First-principles data

Formula; Space group; Method; Hill shear modulus [GPa]; Polycrystalline Young's modulus (Hill) [GPa]
InGa4As5; Imm2; GFN1-xTB (tight binding); 27.12; 70.56